Calculated properties

| crystal | space group | theory | remark | formation energy referenced to the I4/mmm phases of BaO₂ and SrO₂ [meV atom⁻¹] |
|---|---|---|---|---|
| BaSr3O8 | Immm | PBEsol | doubtful: the cell and its end members may not have kept one structure | 14.87 |